DFT results

wurtzite-structure GaN with 41.7% of its cation sites occupied by Sc ((0001) film at +3% biaxial strain, one quasi-random Ga28Sc20N48 cell) was studied in r2SCAN+rVV10, where its unit-cell volume per cation site equals 25.28 Å^3, its c/a axial ratio equals 1.443, its u_avg (wurtzite internal parameter) equals 0.4108 and its (σ_xx + σ_yy)/2 with z along the plane normal, tensile positive equals 6.4 GPa.
AlMe3 adsorbed on Ge(100)-(2×1), with one SH and one H on each dimer, and every SH on the same side of the row (coverage 0.78 per nm², intact) was studied in RPBE-D3//r2SCAN+rVV10 (remark: not checked against measurements; at best metastable, as a reacted form is lower in r2SCAN+rVV10), where its energy of adsorption from one-half of an isolated hexamethyldialuminum molecule equals -0.31 eV.